ordered Ge0.2Si0.8C (Cm) was studied in PBE, where its lattice parameter along the a axis equals 10.38 Å, its lattice parameter b equals 3.128 Å, its c lattice constant equals 7.663 Å, its mass density equals 3.760 g cm⁻³, its average distance from each atom to its closest neighbor equals 1.901 Å and its mean separation ⟨d⟩ between germanium and its 4 closest neighbors equals 1.978 Å. Within PBE, the intermetallic TiPdZn2(110) surface (P4/mmm) (slab thickness = 4.2 Å) is found to have a density of states within about 0.2 eV of the Fermi energy of 0.945 states/eV per atom. Within LDA, ordered Si1.5Ge0.5N2O (P1) is found to have a formation energy referenced to the Cmc21 phases of Si2N2O and Ge2N2O of -1.261 meV atom⁻¹. A nanosheet of ordered BiSbSe1.5S0.5Te (Pm) (2-layer stack) was studied in PBE+D3, where its hole effective mass (harmonic mean over directions) equals 0.822 mₑ. Within PBEsol, the (101) surface of Co2B (cobalt boride) (I4/mcm) (slab thickness = 6.4 Å) is found to have an E_surf of 3.14 J/m². Within PBE, a neutral sulfur-on-indium antisite (S_{In}) in Co3InSnS2 (cobalt indium tin sulfide) (R-3m) (28 atoms per supercell) (remark: doubtful: the moment doesn't fit the electron count, so bands are partly filled on this k-mesh) is found to have a net spin magnetization integrated over the cell of 2.104 μB and a highest spin magnetic moment among all atomic sites of 0.188 μB. Within PBE+D3, the (11-20) surface of InGaZnO4 (indium gallium zinc oxide) (R3m) (slab thickness = 8.4 Å) is found to have a conduction band minimum below the vacuum level of 4.70 eV. AgBiS (Pnma) was studied in PET-MAD-S 1.6 (machine-learned potential), where its volume per atom equals 28.2 Å³ per atom. Within r2SCAN, the Ni2LuB2C(100) surface (I4/mmm) (slab thickness = 3.4 Å) is found to have a vacuum work function of 4.60 eV. Within PBEsol, intermetallic Fe2Ni3Al5 (C2/m) is found to have a lattice parameter along the a axis of 12.46 Å, a lattice parameter b of 3.960 Å, a c lattice constant of 4.939 Å, a mass density of 6.062 g cm⁻³, an average distance from each atom to its closest neighbor of 2.437 Å and a lattice angle β of the conventional cell of 108.2 degrees. In4Al2As5P (P1) was studied in PBE, where its E_f equals -0.32 eV per atom. Within PBEsol, MgCdHgTe3 (magnesium cadmium mercury telluride) (Imm2) is found to have a K_0 of 40 GPa. Ga2Li2SO3 (Pc) was studied in PBEsol, where its mean separation ⟨d⟩ between oxygen and its 4 closest neighbors equals 1.946 Å and its mean separation ⟨d⟩ between sulfur and its 4 closest neighbors equals 2.301 Å. Bismuth at the lead position (Bi_{Pb}) in intermetallic Li3Pb (Fm-3m) (sublattice concentration 1/8) was studied in PBE (remark: doubtful: it includes the strain energy of another functional's geometry), where its substitution energy equals -0.73 eV. Within PBE, a (001) film of Ta (about 13 Å thick) is found to have a density of states within about 0.2 eV of the Fermi energy of 0.958 states/eV per atom. Within GW (G0W0 from PBE), ordered LiMgAs0.5P0.5 (P-4m2) is found to have a computed bandgap of 1.98 eV.